solid Fe(C11H19Si)2 (C11H19Si has SMILES CC1(C)C=C[C-]([Si](C)(C)C)C=C1), molecular solid, P21/c, 8 f.u. per primitive cell by rev-vdW-DF2 → mean Fe-C bond length 2.073 Å, shortest intermolecular C-H contact 2.67 Å, shortest intermolecular H-H contact 2.17 Å, shortest intermolecular C-C contact 3.62 Å